Computed values

Q: What does r²SCAN+rVV10 and r²SCAN give for La₃SbS₆ in Cmc2₁, orthorhombic?
A: The mean electronic permittivity is 6.99.

Task: estimate the DFT-r2SCAN result for SrC₂O₄·H₂O in P1̄, triclinic.
Answer: mean electronic permittivity 2.37

Q: What does r²SCAN+rVV10 and r²SCAN give for Te₂Se in P6₃mc, hexagonal?
A: The mean electronic permittivity is 26.89.

Task: estimate the DFT-r2SCAN result for 3R-molybdenum sulfoselenide in R3m, rhombohedral.
Answer: mean electronic permittivity 12.60, mean static permittivity 12.8, mean polar phonon 34 meV and mean phonon 31 meV